migration of Si along a Σ3 [1$\bar{1}$0](112) symmetric tilt grain boundary in fcc-Al | r2SCAN (remark: this method missed its lab check) | E$_{seg}$ relative to the most stable bulk Al site (negative = bound) -0.21 eV